When Cs5S2F (#15) is calculated with r2SCAN+rVV10 shifted to the HSE06 gap, the refractive index at long wavelengths is 1.89, the electronic permittivity is 3.58, the refractive index at 589 nm is 1.97, the birefringence at long wavelengths is 0.042, the birefringence at 589 nm is 0.056 and the Abbe number is 15.